With PBEsol on r2SCAN geometries, we obtain for the model's 3 Hf atoms bonded to eight O in the amorphous HfO2 in a stack of W(110)–amorphous HfO2–W(110) junction with O added at an areal density of 6.2 nm⁻² (remark: atoms' shifts narrowly missed their lab check; one small model of the interface; the stack has a lower, rebuilt form; the shift's zero is unsure by a few tenths of an eV; the frozen core made Hf's shifts 21% too large in test molecules) a Hf 4f ΔBE (initial state, mean) vs. the a-HfO2 average at 3–5.5 Å from the metal of 0.26 eV, a minimum initial-state Hf 4f binding energy minus the mean value in the amorphous HfO2 layer 3–5.5 Å from the metal of 0.20 eV and a highest Hf 4f binding energy shift without final-state screening, with zero at the mean line in amorphous HfO2 at a distance of 3 to 5.5 Å from the metal of 0.33 eV.
With PBEsol on r2SCAN geometries, we obtain for the model's 44 Hf atoms bonded to seven O in the monoclinic HfO2(010) in a stack of monoclinic HfO2(010) between TiN(001) electrodes with 7.5 more O per nm² (remark: atoms' shifts narrowly missed their lab check; one small model of the interface; the shift's zero is unsure by a few tenths of an eV; the frozen core made Hf's shifts 21% too large in test molecules) a mean ΔEB(Hf 4f) (initial state, relative to mean EB at 3–5.5 Å from the metal in monoclinic HfO2(010)) of 0.09 eV, a lowest hafnium 4f binding-energy shift excluding final-state screening, referred to the average photoemission line in monoclinic-phase HfO2(010) between 3 and 5.5 Å from the metal of -0.33 eV and a highest initial-state ΔEB(Hf 4f) relative to the mean EB between 3 and 5.5 Å from the metal in monoclinic HfO2(010) of 0.21 eV.